Simulation summary

r2SCANh predicts that CuZn2GaS4 (copper zinc gallium sulfide) [I-42m] (-0.75% uniaxial strain parallel to [001]) has a calculated energy band gap of 2.5 eV.
PBE gives ScCo3B2 (scandium cobalt boride) [P6/mmm] (biaxially strained by +0.75% in the (11-20) plane) a calculated energy band gap of 0.0 eV.